Simulation summary

Within r2SCAN, a Pb(Sb) center in Sc4SbS3 [P63/mmc, #194] (sublattice concentration 1/6) is found to have a density of states within about 0.4 eV of the Fermi level of 0.510 states/eV per atom. Within r2SCAN, the (11-20) face of ScAuIn [P63/mmc, #194] (slab thickness = 9.5 Å) is found to have a work function of 4.19 eV. The (110) face of Ta4W5Mo [P4/mmm, #123] (slab thickness = 9.0 Å) was studied in r2SCAN, where its surface energy equals 3.16 J/m². The (010) surface of K2PbSSe [P21/m] (10.8 Å film) was studied in optB88-vdW, where its electron affinity equals 2.30 eV. Within PET-MAD-S 1.6 (machine-learned potential), Ba5Sr4 [I4/mmm, #139] is found to have a volume of 59.4 Å³ per atom. The (100) face of Cs4RuO4 [I4/m, #87] (slab thickness = 8.5 Å) was studied in HSE06 (remark: not the ground state), where its surface energy equals 0.29 J/m². Within SevenNet-l3i5 (machine-learned potential), a Zn(Ga) center in CuCd2GaS4 [Cm, #8] (sublattice concentration 1/4) is found to have a substitution energy of -0.01 eV. The (110) face of Ti4TaAl5 [P4/mmm, #123] (slab thickness = 4.0 Å) was studied in EAM (force field), where its surface energy equals 1.24 J/m². A (11-20) thin film of TaWC2 (~7 Å thick, outermost Ta replaced by Ti) was studied in HISS, where its net moment equals 0.09 μB per atom. Within HSE06+D3(BJ), a sheet of CaPS3 [C2/m] (2 layers) is found to have a calculated band gap of 3.69 eV. A Rh(Co) center in FeCoAs [P31m, #157] (sublattice concentration 1/9) was studied in PBEsol, where its density of states within about 0.4 eV of the Fermi level equals 0.815 states/eV per atom, its spin polarisation near the Fermi level equals -60.29 %, its net spin moment of the cell equals 19.48 μB and its largest spin moment on one atom equals 2.138 μB. The (010) face of Pb3SnSe2Te2 [Cm, #8] (slab thickness = 11.0 Å) was studied in HISS, where its ionization potential equals 4.89 eV. Within r2SCAN, a Mg(Ag) center in AgCu5Zn4 [P4/mmm, #123] (sublattice concentration 1/4) (remark: doubtful: the k-mesh, or the interpolation on it, may be too coarse) is found to have a lattice constant a of 2.866 Å, a lattice constant c of 15.63 Å and a mean distance from the doped site to its 14 nearest neighbours of 2.840 Å. A Cl(O) center in BaP2O4H4 [Ccce, #68] (sublattice concentration 1/16) was studied in r2SCAN0 (remark: doubtful), where its calculated widest gap near the Fermi level equals 3.648 eV. Within r2SCAN+D3(BJ)+SOC, a sheet of ZrPt2S6 [C2/m] (1 layer) is found to have an ionization potential of 6.30 eV. Within PBEsol, an As(Pd)[0] center (14-fold site) in Pd3As [P1, #1] (32-site supercell) is found to have a density of states within about 0.4 eV of the Fermi level of 0.415 states/eV per atom. Within PBEsol, TiPt4Au4 [Cm, #8] is found to have an energy of formation of -0.30 eV per atom. HfAgGe2 [P4/nmm, #129] was studied in PBEsol, where its density of states within about 0.4 eV of the Fermi level equals 0.373 states/eV per atom. An As(Sb)[0] center in In4PAs2Sb [I-4, #82] (32-site supercell) was studied in PBEsol, where its calculated gap between filled and empty levels equals 0.000 eV. Within LDA, the (10-11) face of Co2AgSn4 [R-3m, #166] (slab thickness = 10.7 Å) is found to have a work function of 4.55 eV. The (110) face of indium phosphide (slab thickness = 18.7 Å) was studied in Vashishta (force field), where its surface energy equals 0.60 J/m². Experiment gives it a surface energy of 0.86 J/m² ((110) face, fracture surface energy). Within OFR2, MgIrZn2O6 [R3] is found to have a density of states within about 0.4 eV of the Fermi level of 0.545 states/eV per atom. A Vac(Al)[0] center in Y3NiCu2Al3 [P31m, #157] (27-atom supercell, elemental reference states) was studied in PET-OMAD-S (machine-learned potential), where its defect formation energy equals 2.14 eV. A neutral Cu-on-Ru antisite in RuCuO4 [Pnc2] (24-atom cell, from the pure elements) was studied in SevenNet-0 (machine-learned potential), where its defect formation energy equals 2.95 eV.